Q: What does HSE06 on r2SCAN geometries give for an O atom (neighbours Ga at 1.88 Å (which has 4 O), Zn at 2.01 Å (3 O), Zn at 2.06 Å (4 O), Zn at 2.10 Å (4 O); 2.31 Å from the defect) at an O vacancy holding one H (charge 0; as H on metal; the missing O was bonded to 2 Ga and 1 Zn; nearest metals Zn at 1.6 Å, Ga at 2.0 Å, Ga at 2.6 Å, Ga at 3.2 Å and Zn at 3.2 Å) in amorphous ternary oxide containing gallium and zinc in a mole ratio of 1 to 2 (remark: a learned potential made the glass; it may ionize in a larger cell; this form is never the stable one in HSE06)?
A: The s contribution to the local spin moment in the PAW sphere is 0.008 electrons and the p-projected spin density integrated over the atomic PAW sphere is 0.066 electrons.

Q: What does LAK on r2SCAN geometries give for a Ga atom (neighbours O at 1.87, 1.91 and 1.94 Å; nearest metal Zn at 2.85 Å; 3.33 Å from the defect) with the most spin in its sphere at an O vacancy holding one H (charge 0; as H on metal; the missing O was bonded to 2 Ga and 2 Zn; nearest metals Zn at 1.9 Å, Ga at 2.0 Å, Zn at 2.4 Å, Ga at 2.4 Å and Zn at 3.4 Å) in amorphous Ga-Zn oxide (Ga:Zn = 2:1) (remark: a learned potential made the glass; it may ionize in a larger cell; this form is never the stable one in HSE06)?
A: The s contribution to the local spin moment in the PAW sphere is 0.145 electrons, the p-projected spin density integrated over the atomic PAW sphere is 0.078 electrons and the d-projected spin population within the atomic PAW sphere is 0.009 electrons.

Task: estimate the r²SCAN result for an In atom (neighbours O at 2.05, 2.12, 2.23 and 2.29 Å; nearest metal Zn at 3.17 Å; 3.93 Å from the defect) at an O vacancy holding one H (charge 0; as H on metal; the missing O was bonded to 3 In; nearest metals In at 2.0 Å, In at 2.2 Å, In at 2.3 Å, Zn at 3.1 Å and In at 3.1 Å) in a-InGaZnO4 (remark: a learned potential made the glass; the structure isn't a minimum in HSE06; it may ionize in a larger cell; this form is never the stable one in HSE06).
Answer: s contribution to the local spin moment in the PAW sphere 0.027 electrons, p-projected spin density integrated over the atomic PAW sphere 0.020 electrons and d-projected spin population within the atomic PAW sphere 0.007 electrons

Task: estimate the HSE06 on r2SCAN geometries result for an O atom (neighbours Ga at 1.87 Å (which has 4 O), Ga at 1.88 Å (2 O), Zn at 1.98 Å (4 O); 2.81 Å from the defect) at an O vacancy with one H 2.8 Å away (charge 0; as H on metal; the missing O was bonded to 2 In and 1 Ga; the metals nearest to the vacant site are Ga at 1.8 Å, Ga at 2.3 Å, In at 2.4 Å, Zn at 2.5 Å and In at 2.9 Å) in amorphous In-Ga-Zn-O (In:Ga:Zn = 4:2:3) (remark: a learned potential made the glass; it may ionize in a larger cell; this form is never the stable one in HSE06).
Answer: s contribution to the local spin moment in the PAW sphere 0.006 electrons and p-projected spin density integrated over the atomic PAW sphere 0.041 electrons